First-principles data

gas-phase abstraction reaction of SiCl4 with GeH3 to give SiCl3 and GeH3Cl by transition-state theory with Eckart tunneling on PW6B95-D3(BJ)//ωB97X-D3(BJ) -> log₁₀ of the second-order rate constant (cm³ molecule⁻¹ s⁻¹) in the infinite-pressure limit at 100 °C -21.9, log₁₀ of the second-order rate constant (cm³ molecule⁻¹ s⁻¹) in the infinite-pressure limit at 200 °C -19.9, log₁₀ of the second-order rate constant (cm³ molecule⁻¹ s⁻¹) in the infinite-pressure limit at 300 °C -18.6, log₁₀ of the second-order rate constant (cm³ molecule⁻¹ s⁻¹) in the infinite-pressure limit at 400 °C -17.6
(10-10) LaCl3, reaction La(OH)3* → La vacancy + La(OH)3(g) at a top La atom (originally bonded to 8 Cl), 1.96 nm^2 surface supercell by HSE06-D3(BJ)//r2SCAN+rVV10 (remark: not checked against measurements) -> E_des of the etch product 5.63 eV
OH-terminated α-cristobalite SiO2(101) with 4.9 single Si-OH groups per nm², band of the C-C stretch of CH3 bonded to C (mixed with the rock of CH3 bonded to C; skeletal bend at C bonded to three C and N; the highest in wavenumber of 3 such; 4 modes per cell) at the reacting site after the step O-H* + Mo(NtBu)2(NMe2)2 → O-Mo(NtBu)2(NMe2)* + HNMe2, supercell cross-section 1.6 nm² by rev-vdW-DF2 (remark: the product may have lower forms) -> mean length of the bonds involved in the stretch 1.537 Å
amorphous mixed oxide of indium, gallium and zinc in the atomic proportions 2:1:2, Zn atom (bonded to 4 O at 1.85 to 2.08 Å), quenched structure 5, no defects by r²SCAN (remark: such values missed their lab check; a learned potential made the glass) -> ⁶⁷Zn NMR quadrupolar coupling parameter C_Q -30.3 MHz, EFG asymmetry parameter η 0.59
rock-salt CaO supercell with 8 of its 16 Ca atoms replaced by Zn, single stress-free SQS cell, P1, axes a_pc ≤ b_pc ≤ c_pc by PBEsol on r2SCAN+rVV10 geometries (remark: not checked against measurements) -> average a-axis dynamical effective charge of oxygen -2.35 e, average Born dynamical charge of O along b -2.32 e, mean Z*_cc(O) -2.31 e
perovskite CaTiO3 with 1 La and 1 K for Ca per 8 formula units, lowest arrangement found, stress-free, space group R3, pseudocubic axes a ≤ b ≤ c by PBEsol on r2SCAN+rVV10 geometries (remark: this method missed its lab check) -> high-frequency dielectric constant along a 6.00, clamped-ion permittivity along the b axis 6.00, high-frequency dielectric constant along c 6.00
cubic O3Y2, defect pair of a Ca atom occupying an Y lattice site and a Si atom occupying an Y lattice site, charge 0, C1 symmetry, local vibrational mode: the 4th highest of 4, mainly a stretch of O-Si by r²SCAN (remark: its lab check passed, but had no case like this) -> harmonic wavenumber ν̃ 732 cm-1, harmonic frequency with the defect's ²⁸Si replaced by ³⁰Si 729 cm-1, harmonic vibrational frequency with ¹⁸O substituted for ¹⁶O at an O site 1.69 Å from the defect Si atom 713 cm-1
amorphous indium-gallium oxide (1:2 In:Ga), O atom (bonded to 1 In and 2 Ga; 2.77 Å from the defect) at an O vacancy (charge +2; the missing O was bonded to 1 In and 3 Ga; nearest metals Ga at 1.8 Å, Ga at 2.3 Å, In at 2.8 Å, Ga at 3.2 Å and Ga at 3.5 Å) by HSE06 on r2SCAN geometries (remark: such values missed their lab check; a learned potential made the glass) -> ¹⁷O NMR quadrupolar coupling parameter C_Q 6.12 MHz
aqueous cleavage of the Si-H bond of SiH2(NH2)-H (a cluster model of hydrogen-rich nitride or polysilazane) by HF, 3 additional explicit water molecules, 1 M etchant, associative mechanism by ωB97M-V/SMD//B3LYP-D4 (remark: this method missed its lab check) -> Gibbs free energy of the reactant complex relative to the separated reactants at 25 °C 10.6 kJ mol⁻¹, Gibbs free energy of the first transition state (Si-F bond formation) relative to the separated reactants at 25 °C 23.1 kJ mol⁻¹, free-energy difference at 25 °C (first intermediate, an adduct, minus separated reactants) -47.8 kJ mol⁻¹, ΔG‡(TS2) with respect to the separated reactants for Si–O bond formation at 25 °C 0.2 kJ mol⁻¹, relative Gibbs energy of the adduct INT2 (25 °C, separated reactants as zero) -3.0 kJ mol⁻¹, Gibbs energy of the third transition state relative to the separated reactants (Si-H breaks and 3 H transfers, 25 °C) 55.0 kJ/mol
interstitial F in non-crystalline Ga-Zn oxide of metal ratio Ga:Zn = 2:1, site where it relaxes to a fluoride ion in the -1 charge state, F coordinated to Ga (2.05 Å) and Zn (2.05 Å), Fermi level at the CBM, relative to ½F2 by HSE06 (relaxed in HSE06) (remark: a learned potential made the glass; not checked against measurements; one site in one model; includes a lasting rearrangement of the glass) -> charged-state formation energy (q = -1) -4.09 eV
bare silicon (111) in the adatom and rest-atom (2×2) reconstruction, C atom (in CH3; bonded to 3 H, and to Si of the surface) of reacted AlMe2Cl (split into CH3AlCl (on Si) and CH3 (on Si)), θ = 0.65 nm⁻² by r2SCAN ΔSCF on r2SCAN+rVV10 geometries (remark: not checked against measurements; the real surface's full reconstruction is left out; other products may be lower) -> ΔE_B(C 1s) relative to gaseous Me2AlCl (reference C bound to 3 H and Al) -0.94 eV, initial-state contribution to the C 1s core-level shift relative to C bonded to 3 H and Al in gaseous AlMe2Cl 1.03 eV, screening contribution to the C 1s CLS relative to gas-phase DMACl (C bonded to 3 H and Al) -1.97 eV
vapor-phase oxidative addition (OA) step RhH(CO)3 + HF → RhH2F(CO)3 by ωB97M-V//ωB97X-D3(BJ) -> Eckart tunneling correction factor for the highest transition state at 100 °C 2.7, Eckart tunneling correction factor for the highest transition state at 200 °C 1.8, Eckart tunneling correction factor for the highest transition state at 300 °C 1.5, Eckart tunneling correction factor for the highest transition state at 400 °C 1.3
NTa (space group P-62m), Pd diffusion by exchange with a vacancy, on the Ta sublattice, in a pair with one Ta vacancy by optB86b-vdW on r2SCAN geometries (remark: the same calculation in r2SCAN missed its lab check; may not be converged with the cell's size) -> activation energy of diffusion at a fixed vacancy concentration 3.69 eV
vitreous Si4O5N2, reaction Si-O + HCl → Si-Cl + H-O of one molecule with one Si-O bond, attack at the Si of one SiO3N1 unit, 1.62 Å bond taken as typical, leaving O shared by 2 Si with a bridging angle of 124° by PBE0-D3(BJ) on r2SCAN+rVV10 geometries (remark: the same calculation in r2SCAN+rVV10 missed its lab check on reaction energies; a learned potential made the glass; the attacked bond doesn't fully break) -> energy of the product minus that of the free molecule plus the empty glass 1.55 eV
zinc-blende Si0.5Ge0.5, Se atom occupying a Si lattice site, ordered alloy, q = +1, S = 1/2, near-T_d by PBEsol on HSE06 geometries -> N↑ − N↓ summed over all Ge atoms 0.66 electrons, N↑ − N↓ summed over all Se atoms 0.05 electrons, N↑ − N↓ summed over all Si atoms 0.29 electrons
Ga(CH3O)(CH3)2···CH3OH precursor complex on the gas-phase protolysis pathway to Ga(CH3O)2(CH3) + CH4, in the singlet electronic state by PW6B95-D3(BJ)//ωB97X-D3(BJ) (remark: not checked against measurements) -> relative enthalpy at 298 K (vs. separated reactants) -54.8 kJ mol⁻¹
hydroxylated m-HfO2 (-111) with 2.3/nm² terminal OH and 2.3/nm² bridging OH, subsequently modified by replacing OH with F (3.1/nm²), recoil ejection of HfF from the surface, 20.18 eV recoil along the outward surface normal applied to HfF as a unit, bridging ligands included, 6 Hf-O and 1 F-Hf surface bonds, Hf 2.01 Å beneath the topmost atom, 1.31 nm² supercell, T = 0 K, single MD trajectory, fragment taken as the kicked atoms with any ligands carried along, less any that detached by r2SCAN molecular dynamics (remark: may be off, as the trajectory didn't conserve energy well) -> drag-back force on the escaping fragment at 11.8 fs 7.46 eV/Å, drag-back force on the escaping fragment at 25.3 fs 7.66 eV/Å, drag-back force on the escaping fragment at 38.8 fs 5.93 eV/Å, drag-back force on the escaping fragment at 56.8 fs 5.12 eV/Å, drag-back force on the escaping fragment at 75.95 fs 5.24 eV/Å, drag-back force on the escaping fragment at 101.45 fs 4.09 eV/Å
AlN(0001) with F at three quarters of a monolayer relative to top Al, after HF adsorption of 4.0 per nm², 1.00 nm^2 surface supercell by rev-vdW-DF2//r2SCAN+rVV10 (remark: a rebuilt layer, which a real surface needn't reach; the polar slab has an unscreened field) -> change in the vacuum level from the unmodified surface, with potentials aligned deep in the slab 0.47 eV
SiO2/Si(111), O atom (bonded to 2 Si at 1.62 to 1.66 Å with an angle of 136°; 3.6 Å from the defect's centre; 0.5 Å into the amorphous SiO2 from the interface) at a Si dangling bond (backed by three Si, a centre of the Pb family) (charge 0; spin moment 1 μB; 1.1 Å into the Si from the interface) in a stack by PBEsol ΔSCF on HSE06 geometries (remark: atoms' shifts narrowly missed their lab check; one small model of the interface) -> O 1s binding-energy shift excluding final-state screening, vs. the same atom with no defect -0.02 eV, O 1s ΔBE, final-state part (with defect minus without, same atom) -0.01 eV
OH/H-terminated GaAs(110), with one OH per surface Ga and one H per surface As, reaction O-H* + SiH3(NiPr2) → O-SiH3* + HNiPr2 (first ligand exchange), periodic surface cell, 1.35 nm² by r2SCAN+rVV10 (remark: this method missed its lab check on barriers) -> activation barrier from the adsorbed state 0.70 eV, transition state energy with respect to the isolated reactants 0.04 eV, reverse activation energy from the adsorbed products 1.34 eV, overall reaction barrier, maximum energy rise from any state to a subsequent state, including product desorption 0.70 eV
oxygen interstitial defect in amorphous In-Ga-Zn oxide of metal composition In:Ga:Zn = 1:1:2, site whose q = 0 relaxed structure is a peroxide, cation distances 1.97 Å (Ga) and 2.05 Å (Ga) for one O, 1.92 Å (Ga) and 1.95 Å (Zn) for the other by DD-PBE0 (remark: a learned potential made the glass; not checked against measurements, and a related check on crystals missed; one site in one model; includes a lasting rearrangement of the glass) -> trap depth E_c − E_t (2-/0) 1.31 eV
W substituting for Ni at the coincidence interface of NiAl(110) with Ru(0001), substituting on the most open Ni site, one solute atom per 0.93 nm², matched at 8:15 surface cells, rotated by 30°, Ru strained by -0.2% and -2.2% by r²SCAN (remark: not checked against measurements; an idealized interface, with no sites tried inside the Ru) -> impurity segregation energy with respect to a substitutional lattice site in bulk NiAl (negative if bound) -0.95 eV
a shorted capacitor of wurtzite Al0.67Sc0.33N (0001) between Pt(111) electrodes, 8 cation planes thick, ordered alloy with zigzag chains of the rarer cation, fcc Pt strained to fit the film, abrupt single-domain model, with Sc in place of all the outermost cations at its top interface, at the top electrode by r2SCAN+rVV10 (remark: this method missed its lab check; includes any change in the interface's bonding) -> electron barrier change ΔΦ_n upon polarization switching (away from the electrode minus toward it) -0.78 eV, effective charge-screening length l_eff -0.031 Å
reaction Pt(Cp)* → Pt(cyclo[CCHCHCHCH])* + H* on Pt(111) by RPBE//rev-vdW-DF2 (remark: the barrier may be too low, as DFT didn't follow the whole path) -> activation barrier relative to the adsorbed reactant 1.44 eV
isolated Cl adatom on Fe(100) by r2SCAN+rVV10 (remark: this method missed its lab check on barriers) -> minimum activation energy for surface diffusion by hopping 0.060 eV
polar Pca2₁ Hf0.5Zr0.5O2 containing Sc on 12.5% of cation sites together with compensating O-site vacancies on 3.12% of O sites, ε = 0% (biaxial), (001) film, Hf14Zr14Sc4O62 SQS supercell, uniform P reversal, spacer and polar layers trading places by HSE06 on r2SCAN+rVV10 geometries -> theoretical E_g (at the transition state) 5.41 eV
amorphous indium-zinc oxide (2:1 In:Zn), O atom (bonded to 3 In; to 3 In and 1 Zn without the defect; 3.94 Å from the defect) at an O vacancy (charge +2; the missing O was bonded to 3 In and 1 Zn; nearest metals Zn at 2.1 Å, In at 2.4 Å, In at 2.5 Å, In at 3.0 Å and Zn at 3.7 Å) by r²SCAN (remark: not checked against measurements; a learned potential made the glass; includes a lasting rearrangement of the glass; without the cell's charged background, about 0.2 eV higher per unit of positive charge; with the core hole its sign may differ) -> ΔE_B(O 1s, initial state) with respect to the pristine-film O average -0.17 eV, ΔE_B(O 1s, initial state) with respect to the same site in the defect-free cell -0.40 eV
Al3V (space group I4/mmm), tI8 D0₂₂, stretched along [100] under uniaxial stress by RPBE (remark: not checked against measurements; in r2SCAN an instability sets in before the peak) -> engineering tensile strain at peak stress 13.8 %
F-modified MgO(100) (O → 2 F, 2.8 per nm²), initially bare, recoil ejection of MgF4 from the surface, kick along the outward normal to the group MgF4 as a whole with ligands that it shared with its neighbours, which has 4 F-Mg bonds to the surface and whose Mg is outermost, 1.41 nm² cell at 0 K by r2SCAN molecular dynamics (remark: not checked against measurements) -> est. post-escape outward K.E. of MgF4 (recoil energy 23.41 eV) 6.42 eV
cubic InP (space group F-43m), Pt atom occupying an In lattice site, q = +1, S = 1, approx. Cs point group by DD-PBE0 on HSE06 geometries (remark: the ground state is unsure) -> N↑ − N↓ summed over all In atoms 0.28 electrons, N↑ − N↓ summed over all P atoms 1.17 electrons, N↑ − N↓ summed over all Pt atoms 0.55 electrons
SiHCl3 adsorption on GaN(0001) covered by OH on 0.75 and H2O on 0.25 of the top Ga atoms, coverage 0.95 per nm², reacted: split into SiOH2Cl2 (with OH from the surface, unbound) and Cl (on Ga), 1 Si-Cl bond opened by r2SCAN+rVV10 (remark: not checked against measurements; the slab has an unscreened polarization field; the surface is metastable, as it has a lower form; other products may be lower) -> adsorption energy with surface reaction, referenced to the gas-phase molecule (exothermic negative) -1.52 eV
N2OSi2, Si knock-on, sinoite structure (c < b < a), 3 N and 1 O neighbours, 200-atom cell, 0 K, knock-on about 3° from [010], 31° from a bonded-neighbour direction, line of flight 0.9 Å from the N atom 1.5 Å ahead, one 51.4 eV recoil event by r²SCAN (remark: not checked against measurements) -> maximum potential energy along the trajectory relative to the perfect crystal 39.16 eV